First-principles data

Formula  Symmetry  System  Functional  Mean density of states in a window of roughly ±0.2 eV centred on E_F [states/eV per atom]
Al2 Lu1 Mg1 Pt2  #164  -  HSE06 hybrid DFT  0.367
As2 Nb1 Si2 Zr1  #99  lattice fixed to that of TiNbSi₂As₂  MS1  0.252